Computed values

BaCuMnSe3 in Cmcm; MACE-MPA-0 (machine-learned potential); heat of formation -0.91 eV per atom
zirconium tantalum tungsten carbide ZrTaW2C4 in P21/m, monoclinic; HSE06 (remark: doubtful: it includes the strain energy of another functional's geometry); heat of formation -0.36 eV per atom